{"formula": "La2YLuO6", "sg": "R3", "case": "neutral La vacancy (site 1 of 2), 30-atom cell", "xc": "r²SCAN", "mean outward shift of the defect site's first shell of neighbours [Å]": 0.423, "largest shift of a host atom [Å]": 0.598}
{"formula": "intermetallic V7Ru", "sg": "I4/mmm", "case": "(100) face, 6.3 Å film", "xc": "vdW-DF2", "remark": "doubtful: it includes the strain energy of another functional's geometry", "surface energy [J/m²]": 2.23}
{"formula": "TiCoGa2", "case": "(001) film, about 9 Å thick (on the ordered crystal's own axes), with Al for the outermost Ga", "xc": "r²SCAN", "work function [eV]": 4.04}
{"formula": "In2Al2AsSb3", "sg": "P-4m2", "case": "neutral Sb-on-In antisite, 32-atom cell, from the pure elements", "xc": "GGA-PBEsol", "formation energy [eV]": 1.48}
{"formula": "Ni6SnTeSe", "sg": "I4mm", "case": "(100) surface, 5.6 Å film", "xc": "r²SCAN", "remark": "doubtful: the cells may differ in a second way, such as a distortion that only some of them made, so their differences needn't come from the stated change", "mean distance to the nearest neighbour [Å]": 2.391, "distance between the film's outermost nuclei [Å]": 6.670, "shortest distance between two atoms [Å]": 2.280}
{"formula": "TaNbN2 (tantalum niobium nitride)", "sg": "Imm2", "case": "(100) face, 7.2 Å film", "xc": "GGA-PBEsol", "mean distance to the nearest neighbour [Å]": 2.097, "distance between the film's outermost nuclei [Å]": 5.757, "shortest distance between two atoms [Å]": 1.978}
{"formula": "La2Ni3Si2 (lanthanum nickel silicide)", "sg": "C2/m", "xc": "r²SCAN", "formation energy [eV per atom]": -0.61}
{"formula": "Ca2Cs4Cl4I3Br", "sg": "Amm2", "xc": "HSE06", "mean distance from Br to its nearest neighbour [Å]": 2.870}
{"formula": "HgAg2GeTe4", "sg": "I-4", "case": "substitutional aluminum impurity at the mercury site (Al_Hg), 1 in 4", "xc": "GGA-PBEsol", "substitution energy [eV]": -0.35}
{"formula": "intermetallic Au5Ag2", "sg": "P-1", "case": "neutral gold on the silver site (Au_Ag), 28-atom cell, Ag-rich", "xc": "GAM", "remark": "doubtful: it includes the strain energy of another functional's geometry", "formation energy [eV]": 0.08}
{"formula": "BaPb3Ca4Te8 (barium lead calcium telluride)", "sg": "I4/mmm", "xc": "HSE06", "volume [Å³ per atom]": 34.9}
{"formula": "SrCaHf2Sb4 (strontium calcium hafnium antimonide)", "sg": "P2/m", "xc": "r²SCAN", "calculated band gap [eV]": 0.00}
{"formula": "TiNi3Si8 (titanium nickel silicide)", "sg": "C2/m", "case": "substitutional arsenic impurity at the silicon site (As_Si) (site 2 of 4), 1 in 24", "xc": "GGA-PBEsol", "substitution energy [eV]": 0.82}
{"formula": "CuK3C4N4", "sg": "R3c", "case": "neutral lithium interstitial (Li_i), 24-atom cell, from the pure elements", "xc": "MS0", "remark": "doubtful: it includes the strain energy of another functional's geometry", "formation energy [eV]": 0.81}
{"formula": "Hf2VN2", "sg": "C2/m", "xc": "SevenNet-0 (machine-learned potential)", "formation energy [eV per atom]": -1.29}
{"formula": "Mg2LaZn4", "sg": "I4/mmm", "case": "neutral La vacancy, 28-atom cell, from the pure elements", "xc": "r²SCAN", "formation energy [eV]": 2.02}